First-principles data

a-GaZnO (Ga:Zn = 5:1), Ga atom (bonded to 4 O at 1.81 to 1.85 Å) (the 3rd highest in coupling of 3 such), defect-free, quenched sample 6; r2SCAN with semicore states (remark: such values missed their lab check; a learned potential made the glass); C_Q(⁷¹Ga) -15.8 MHz
a-InGaZnO₄ (cooling rate 3 K/ps), Ga atom (bonded to 4 O at 1.82 to 1.88 Å) (the lower in coupling of 2 such), defect-free, quenched sample 6; r2SCAN with semicore states (remark: such values missed their lab check; a learned potential made the glass; the sign means little, as η is near 1); C_Q(⁷¹Ga) 11.4 MHz
a-GaZnO (Ga:Zn = 1:1), Ga atom (bonded to 4 O; 2.60 Å from the defect) at interstitial H (charge +1; as a hydroxyl; nearest metals Zn at 2.3 Å, Ga at 2.3 Å, Zn at 2.4 Å, Ga at 2.6 Å and Ga at 2.6 Å); LAK on r2SCAN geometries (remark: such values missed their lab check; a learned potential made the glass); C_Q(⁷¹Ga) -15.1 MHz
a-InGaZnO (In:Ga:Zn = 1:4:1), Ga atom (bonded to 5 O; to 6 O without the defect; 3.79 Å from the defect) at an O vacancy holding one H (charge +1; as H on metal; the missing O was bonded to 1 In, 1 Ga and 1 Zn; nearest metals Ga at 1.9 Å, In at 2.2 Å, Zn at 2.2 Å, Ga at 3.4 Å and Ga at 3.6 Å); HSE06 on r2SCAN geometries (remark: such values missed their lab check; a learned potential made the glass); C_Q(⁷¹Ga) -21.2 MHz
a-InGaO (In:Ga = 2:1), Ga atom (bonded to 5 O; 2.86 Å from the defect) at an O vacancy (charge 0; the missing O was bonded to 2 In and 2 Ga; nearest metals In at 1.7 Å, Ga at 1.7 Å, In at 2.1 Å, Ga at 2.9 Å and Ga at 3.6 Å); r2SCAN (remark: such values missed their lab check; a learned potential made the glass; includes a lasting rearrangement of the glass); C_Q(⁷¹Ga) -20.5 MHz; asymmetry parameter of the nuclear quadrupole interaction 0.50
a-InGaZnO (In:Ga:Zn = 2:3:1), Ga atom (neighbours O at 1.87, 1.87, 1.97 and 2.01 Å; H at 1.69 Å; nearest metal Ga at 3.19 Å; 1.69 Å from the defect) at an O vacancy with one H 4.2 Å away (charge -1; as H on metal; the missing O was bonded to 2 In and 2 Ga; the metals nearest to the vacant site are In at 1.6 Å, Zn at 1.8 Å, Ga at 1.9 Å, Ga at 3.1 Å and Ga at 3.6 Å); r2SCAN (remark: such values missed their lab check; a learned potential made the glass; it may ionize in a larger cell; metals trap two of the electrons, and in HSE06 such forms are almost never as stable as charge +1); C_Q(⁷¹Ga) -7.8 MHz; asymmetry parameter of the nuclear quadrupole interaction 0.39
a-GaZnO (Ga:Zn = 1:5), Ga atom (bonded to 4 O; 3.63 Å from the defect) at an O vacancy (charge +2; the missing O was bonded to 2 Ga and 1 Zn; nearest metals Ga at 2.1 Å, Zn at 2.6 Å, Zn at 3.0 Å, Ga at 3.3 Å and Zn at 3.4 Å); HSE06 on r2SCAN geometries (remark: such values missed their lab check; a learned potential made the glass); C_Q(⁷¹Ga) -15.4 MHz
a-Ga₂O₃, Ga atom (bonded to 4 O; 2.66 Å from the defect) at an O vacancy holding one H (charge +1; as H on metal; the missing O was bonded to 3 Ga; nearest metals Ga at 1.9 Å, Ga at 2.2 Å, Ga at 2.6 Å, Ga at 2.7 Å and Ga at 2.9 Å); LAK on r2SCAN geometries (remark: such values missed their lab check; a learned potential made the glass); C_Q(⁷¹Ga) 9.4 MHz